Simulation summary

LiLuCuAl (F-43m) was studied in r2SCAN, where its optical absorption per unit volume of a small spherical particle in water between 400 and 700 nm equals 13 μm²/μm³ and its optical absorption per unit volume of a small spherical particle in water between 700 and 1350 nm equals 4.0 μm²/μm³.

Y3RhIr2Sn3 (P-62m) was studied in r2SCAN, where its optical absorption per unit volume of a small spherical particle in water between 400 and 700 nm equals 12 μm²/μm³ and its optical absorption per unit volume of a small spherical particle in water between 700 and 1350 nm equals 6.2 μm²/μm³.

Within r2SCAN, Sc3Al (Pm-3m) is found to have an optical absorption per unit volume of a small spherical particle in water between 400 and 700 nm of 24 μm²/μm³ and an optical absorption per unit volume of a small spherical particle in water between 700 and 1350 nm of 4.7 μm²/μm³.

CaRh2Zn4 (P42/mnm) was studied in r2SCAN, where its optical absorption per unit volume of a small spherical particle in water between 400 and 700 nm equals 20 μm²/μm³ and its optical absorption per unit volume of a small spherical particle in water between 700 and 1350 nm equals 5.0 μm²/μm³.

Pd8AsS2 (C2/m) was studied in r2SCAN, where its optical absorption per unit volume of a small spherical particle in water between 400 and 700 nm equals 17 μm²/μm³ and its optical absorption per unit volume of a small spherical particle in water between 700 and 1350 nm equals 5.4 μm²/μm³.

Within r²SCAN+rVV10, In2SnSe4 (C2/m) is found to have an optical absorption per unit volume of a small spherical particle in water between 400 and 700 nm of 6.8 μm²/μm³ and an optical absorption per unit volume of a small spherical particle in water between 700 and 1350 nm of 2.9 μm²/μm³.

Within r²SCAN+rVV10, LaSc5Sb6 (C2/m) is found to have an optical absorption per unit volume of a small spherical particle in water between 400 and 700 nm of 13 μm²/μm³ and an optical absorption per unit volume of a small spherical particle in water between 700 and 1350 nm of 4.5 μm²/μm³.

Within r2SCAN, MgAl2 (Fd-3m) is found to have an optical absorption per unit volume of a small spherical particle in water between 400 and 700 nm of 4.6 μm²/μm³ and an optical absorption per unit volume of a small spherical particle in water between 700 and 1350 nm of 1.6 μm²/μm³.

Within r2SCAN, La6Ru2RhPt (R3) is found to have an optical absorption per unit volume of a small spherical particle in water between 400 and 700 nm of 14 μm²/μm³ and an optical absorption per unit volume of a small spherical particle in water between 700 and 1350 nm of 5.0 μm²/μm³.

Pd5PtCu6 (Cmmm) was studied in r2SCAN, where its optical absorption per unit volume of a small spherical particle in water between 400 and 700 nm equals 19 μm²/μm³ and its optical absorption per unit volume of a small spherical particle in water between 700 and 1350 nm equals 5.5 μm²/μm³.

tantalum ditelluride (TaTe2) (Pnma) was studied in r²SCAN+rVV10, where its optical absorption per unit volume of a small spherical particle in water between 400 and 700 nm equals 13 μm²/μm³ and its optical absorption per unit volume of a small spherical particle in water between 700 and 1350 nm equals 7.1 μm²/μm³.

YPdPtSn (F-43m) was studied in r2SCAN, where its optical absorption per unit volume of a small spherical particle in water between 400 and 700 nm equals 26 μm²/μm³ and its optical absorption per unit volume of a small spherical particle in water between 700 and 1350 nm equals 4.8 μm²/μm³.